Calculated properties

## surface reaction Ti(C6H6)(NH3)_ads → Ti(C6H6)_ads + NH3_ads at the N/Ti-terminated (100) surface of TiN
rev-vdW-DF2 results
remark: the saddle has no imaginary mode on a rigid slab
Ti-N bond length in the transition state (breaking bond): 3.12 Å
transition-state net Bader charge of the adsorbate: 0.30 e
E_ZPE(TS) − E_ZPE(IS): 0.01 eV